DFT results

| formula | system | functional | remark | result |
|---|---|---|---|---|
| W(110) (clean surface) | reaction Ta(NtBu)(NMe2)3 → C10H26N4Ta* + H* (by C-H scission; Ta(NtBu)(NMe2)3 = (tert-butylimido)tris(dimethylamido)tantalum) at a full inhibitor layer of butanethiol (bound by BuSH → C4H9S* + ½ H2; 6.1 per nm²), 10 Pa gas pressure, 1.48 nm² cell | transition-state theory on r²SCAN+rVV10 | not checked against measurements; from a constrained structure, not a true saddle; with estimated vibrations | Arrhenius activation energy of the surface reaction starting from the adsorbed state at 250 °C 6.41 eV; log10 of the pre-exponential factor for the reaction from the adsorbed state in s⁻¹ at 250 °C 9.1; common logarithm of the forward reaction rate coefficient (per second, from the adsorbed state) at 250 °C -52.6; log10 γ (γ = reaction probability per collision) at 250 °C -67.8 |
| bare amorphous HfO₂ surface | reaction Mo(PhEt)2 → Mo(PhEt)* + PhEt (Mo(PhEt)2 = bis(ethylbenzene)molybdenum), 10 Pa gas pressure, 1.19 nm² cell | transition-state theory on rev-vdW-DF2//r²SCAN+rVV10 | this method missed its lab check on sticking probabilities; a higher saddle may lie on the way; a lower path may exist; an unconfirmed saddle; an upper limit; crowded by its periodic images; one patch of a glass that a learned potential made | Arrhenius activation energy of the surface reaction starting from the adsorbed state at 250 °C 1.66 eV; common logarithm of the forward reaction rate coefficient (per second, from the adsorbed state) at 250 °C -3.4 |
| model SiOCH: methylated a-SiO₂, 2.8 Si-CH₃ nm⁻², 1.4 OH nm⁻² | reaction O-H* + Ru(acac)2(CO)2 → O-Ru(acac)(CO)2* + Hacac (Ru(acac)2(CO)2 = bis(acetylacetonato)dicarbonylruthenium) at a full inhibitor layer of (dimethylamino)trimethylsilane (bound by SiMe3(NMe2) + H* → SiC3H9* + C2H7N; 0.7 per nm²), 10 Pa gas pressure, 1.45 nm² cell | transition-state theory on HSE06-D3(BJ)//r²SCAN+rVV10 | not checked against measurements; from a constrained structure, not a true saddle; one patch of a glass that a learned potential made; the slab may have a lower form; the top may be a constrained point on the way into the layer; with estimated vibrations | Arrhenius activation energy of the surface reaction starting from the adsorbed state at 250 °C 1.72 eV; common logarithm of the forward reaction rate coefficient (per second, from the adsorbed state) at 250 °C -4.9; log10 of the reverse rate constant in s⁻¹ at 250 °C 8.7; log10 γ (γ = reaction probability per collision) at 250 °C -14.7 |
| amorphous Si₃N₄ surface with 4.3 NH₂ nm⁻² and 4.3 NH nm⁻² | reaction N-H* + MoO2Cl2 → N-MoO2Cl* + HCl at a full inhibitor layer of octylphosphonic acid (bound by OctPO3H2 + NH2* → PC8H18O3* + NH3; 4.3 per nm²), 10 Pa gas pressure, 1.16 nm² cell | transition-state theory on r²SCAN+rVV10 | not checked against measurements; from a constrained structure, not a true saddle; its edge-sharing tetrahedra may be unusually reactive; one patch of a glass that a learned potential made; other bonds change too; the slab has a lower form; the true top may be higher; with estimated vibrations | Arrhenius activation energy of the surface reaction starting from the adsorbed state at 400 °C 1.58 eV; log10 of the pre-exponential factor for the reaction from the adsorbed state in s⁻¹ at 400 °C 12.4; common logarithm of the forward reaction rate coefficient (per second, from the adsorbed state) at 400 °C 0.5; log10 γ (γ = reaction probability per collision) at 400 °C -14.1 |
| Ru(0001) (clean surface) | reaction NiCp2 → Ni(C5H5)* + C5H5* (NiCp2 = bis(cyclopentadienyl)nickel) at a full inhibitor layer of aniline (bound by aniline → C6H6N* + ½ H2; 1.9 per nm²), less one molecule per cell,, 10 Pa gas pressure, 1.57 nm² cell | transition-state theory on r²SCAN+rVV10 | not checked against measurements; a higher saddle may lie on the way; from a constrained structure, not a true saddle; with estimated vibrations | Arrhenius activation energy of the surface reaction starting from the adsorbed state at 250 °C 0.26 eV; log10 of the pre-exponential factor for the reaction from the adsorbed state in s⁻¹ at 250 °C 13.7; common logarithm of the forward reaction rate coefficient (per second, from the adsorbed state) at 250 °C 11.2; log10 of the reverse rate constant in s⁻¹ at 250 °C 3.8; log10 γ (γ = reaction probability per collision) at 250 °C 0.0 |
| w-CoO(0001) with a bridging OH density of 5.7 × 10¹⁴ cm⁻² (Co native oxide model) | reaction [C4H9O3P]H* + Ru(EtCp)2 → [C4H9O3P]Ru(EtCp)* + EtCpH (Ru(EtCp)2 = bis(ethylcyclopentadienyl)ruthenium) at a full inhibitor layer of butylphosphonic acid (bound by BuPO3H2 → PC4H10O3* + H*; 2.8 per nm²), 10 Pa gas pressure, 1.40 nm² cell | transition-state theory on HSE06-D3(BJ)//r²SCAN+rVV10 | not checked against measurements; an unconfirmed saddle; with estimated vibrations | Arrhenius activation energy of the surface reaction starting from the adsorbed state at 250 °C 2.24 eV; common logarithm of the forward reaction rate coefficient (per second, from the adsorbed state) at 250 °C -8.3; log10 of the reverse rate constant in s⁻¹ at 250 °C 6.8; log10 of the gross forward rate per site in s⁻¹ at 250 °C, not corrected for the reverse reaction -14.2 |
| clean (100) surface of TiN | reaction [C4H9S]* + ZnEt2 → Et* + [C4H9S]ZnEt (ZnEt2 = diethylzinc) at a full inhibitor layer of butanethiol (bound by BuSH → C4H9S* + ½ H2; 5.6 per nm²), less one molecule per cell,, 10 Pa gas pressure, 1.78 nm² cell | transition-state theory on rev-vdW-DF2//r²SCAN+rVV10 | not checked against measurements; the reference layer relaxed to a lower form; with estimated vibrations | Arrhenius activation energy of the surface reaction starting from the adsorbed state at 250 °C 0.99 eV; common logarithm of the forward reaction rate coefficient (per second, from the adsorbed state) at 250 °C 3.7; log10 of the reverse rate constant in s⁻¹ at 250 °C 11.4; Arrhenius activation energy for product desorption into the gas phase at 250 °C 0.60 eV; log10 of the desorption rate constant of the gaseous product in s⁻¹ at 250 °C 11.6; log10 γ (γ = reaction probability per collision) at 250 °C -10.4 |
| bare Rh(111) | reaction Hf(NMe2)4 → C8H23HfN4* + H* (by C-H scission; Hf(NMe2)4 = tetrakis(dimethylamido)hafnium) at a full inhibitor layer of (dimethylamino)trimethylsilane (bound by SiMe3(NMe2) → SiC5H14N* + ½ H2; 2.0 per nm²), 0.99 nm² cell, gas at 10 Pa | transition-state theory on optB88-vdW//r²SCAN+rVV10 | not checked against measurements; its electronic state is in doubt; r2SCAN+rVV10's magnetism here may be an artefact; with estimated vibrations | Arrhenius activation energy of the surface reaction starting from the adsorbed state at 250 °C 0.81 eV; common logarithm of the forward reaction rate coefficient (per second, from the adsorbed state) at 250 °C 0.7; log10 of the reverse rate constant in s⁻¹ at 250 °C 9.0; log10 γ (γ = reaction probability per collision) at 250 °C -7.3 |
| native oxide of tungsten, modeled as amorphous WO₃ with 4.1 OH per nm² | reaction O-H* + HfCl4 → O-HfCl3* + HCl at a full inhibitor layer of trimethoxy(propyl)silane (bound by Si(nPr)(OMe)3 + H* → SiC5H13O2* + CH4O; 2.0 per nm²), 10 Pa gas pressure, 1.46 nm² cell | transition-state theory on rev-vdW-DF2//r²SCAN+rVV10 | not checked against measurements; a higher saddle may lie on the way; an unconfirmed saddle; one patch of a glass that a learned potential made; with estimated vibrations | Arrhenius activation energy of the surface reaction starting from the adsorbed state at 250 °C 1.34 eV; common logarithm of the forward reaction rate coefficient (per second, from the adsorbed state) at 250 °C 0.2; log10 of the reverse rate constant in s⁻¹ at 250 °C 4.5; log10 γ (γ = reaction probability per collision) at 250 °C -11.3 |
| Ir(111) (clean surface) | reaction Hf(NMe2)4 → C8H23HfN4* + H* (by C-H scission; Hf(NMe2)4 = tetrakis(dimethylamido)hafnium) at a full inhibitor layer of (dimethylamino)trimethylsilane (bound by SiMe3(NMe2) → SiC5H14N* + ½ H2; 1.9 per nm²), 10 Pa gas pressure, 1.59 nm² cell | transition-state theory on r²SCAN+rVV10 | not checked against measurements; with estimated vibrations | Arrhenius activation energy of the surface reaction starting from the adsorbed state at 250 °C 0.99 eV; log10 of the pre-exponential factor for the reaction from the adsorbed state in s⁻¹ at 250 °C 7.7; common logarithm of the forward reaction rate coefficient (per second, from the adsorbed state) at 250 °C -1.8; log10 of the reverse rate constant in s⁻¹ at 250 °C 8.0; log10 γ (γ = reaction probability per collision) at 250 °C -13.5 |
| bare TiC(100) | reaction Hf(NEtMe)4 → Hf(NEtMe)3* + NEtMe* (Hf(NEtMe)4 = tetrakis(ethylmethylamido)hafnium), 1.21 nm² cell, gas at 10 Pa | transition-state theory on r²SCAN+rVV10 | this method missed its lab check on sticking probabilities; a higher saddle may lie on the way; crowded by its periodic images | Arrhenius activation energy of the surface reaction starting from the adsorbed state at 250 °C 1.01 eV; log10 of the pre-exponential factor for the reaction from the adsorbed state in s⁻¹ at 250 °C 13.9; common logarithm of the forward reaction rate coefficient (per second, from the adsorbed state) at 250 °C 4.2; log10 of the reverse rate constant in s⁻¹ at 250 °C 4.8; log10 of the gross forward rate per site in s⁻¹ at 250 °C, not corrected for the reverse reaction 3.8 |
| (2×1)-reconstructed Si(100) with each dimer capped by one NH₂ and one H (NH₂ groups all on the same side of the row) | reaction Si-H* + MoCl5 → Si-Cl* + MoHCl4 at a full inhibitor layer of butanethiol (bound by BuSH + NH2* → C4H9S* + NH3; 3.4 per nm²), less one molecule per cell,, 10 Pa gas pressure, 1.18 nm² cell | transition-state theory on HSE06-D3(BJ)//r²SCAN+rVV10 | not checked against measurements; an electron may have moved between the precursor and the surface; its electronic state is in doubt; with estimated vibrations | Arrhenius activation energy of the surface reaction starting from the adsorbed state at 400 °C 0.84 eV; common logarithm of the forward reaction rate coefficient (per second, from the adsorbed state) at 400 °C 7.1; log10 of the reverse rate constant in s⁻¹ at 400 °C 8.0; log10 γ (γ = reaction probability per collision) at 400 °C -2.1 |